{"formula": "ScAl₃", "sg": "#221", "case": "Mn diffusion by exchange with a vacancy, Al-site substitutional–vacancy pair, vacancy also on the Al site", "xc": "r2SCAN meta-GGA", "remark": "this method missed its lab check", "diffusion activation energy at constant vacancy concentration [eV]": 1.20}
{"formula": "AlNi", "sg": "#221", "case": "Na diffusion by exchange with a vacancy, Al-site substitutional–vacancy pair, vacancy also on the Al site", "xc": "r2SCAN meta-GGA", "remark": "this method missed its lab check; an upper bound", "diffusion activation energy at constant vacancy concentration [eV]": 1.98}
{"formula": "TaC", "sg": "#225", "case": "Si diffusion by exchange with a vacancy, Ta-site substitutional–vacancy pair, vacancy also on the Ta site", "xc": "r2SCAN meta-GGA", "remark": "this method missed its lab check; a saddle isn't fully relaxed", "diffusion activation energy at constant vacancy concentration [eV]": 4.14}